Simulation summary

Formula & Symmetry & Functional & Result \\
\hline
SrNb$_{2}$V$_{2}$O$_{11}$ & No. 166 & r2SCAN & shortest V–O distance 1.63 Å; shortest Nb–O distance 1.90 Å; shortest Sr–O distance 2.63 Å \\
La$_{3}$MnO$_{6}$ & No. 36 & r2SCAN+U & shortest Mn–O distance 1.84 Å; shortest La–O distance 2.37 Å \\
KCr$_{5}$Te$_{8}$ & No. 12 & r2SCAN+rVV10 & shortest Cr–Te distance 2.70 Å; shortest K–Te distance 3.70 Å \\
BaLaMg2Ni & P4/mmm & r2SCAN & shortest La–Ni distance 2.56 Å; shortest Mg–Ni distance 2.67 Å; shortest Ba–Mg distance 3.70 Å \\
TaNiPt$_{4}$ & No. 65 & r2SCAN & shortest Ni–Pt distance 2.66 Å; shortest Ta–Pt distance 2.66 Å \\
Ca$_{2}$Ni$_{3}$CuGa$_{4}$ & No. 115 & r2SCAN & shortest Ni–Ga distance 2.35 Å; shortest Cu–Ga distance 2.41 Å; shortest Ca–Ni distance 3.12 Å \\
NaPtAtO$_{6}$ & No. 149 & r2SCAN & shortest Pt–O distance 1.99 Å; shortest At–O distance 2.05 Å; shortest Na–O distance 2.41 Å \\
Rb$_{2}$GeTe$_{3}$ & No. 12 & r2SCAN+rVV10 & shortest Ge–Te distance 2.53 Å; shortest Rb–Te distance 3.57 Å \\
Zr$_{3}$Ni$_{2}$RuGa$_{3}$ & No. 189 & r2SCAN & shortest Ni–Ga distance 2.57 Å; shortest Ru–Ga distance 2.60 Å; shortest Zr–Ni distance 2.74 Å \\
Ag5Au3S4 & P1 & r2SCAN & shortest Au–S distance 2.31 Å; shortest Ag–S distance 2.43 Å \\
Nb4Cr2Ge3C3 & C2/c & r2SCAN & shortest Cr–C distance 2.08 Å; shortest Nb–C distance 2.17 Å; shortest Cr–Ge distance 2.61 Å \\
Ca$_{6}$As$_{2}$PI$_{3}$ & No. 12 & r2SCAN+rVV10 & shortest Ca–P distance 2.85 Å; shortest Ca–As distance 2.90 Å; shortest Ca–I distance 3.36 Å \\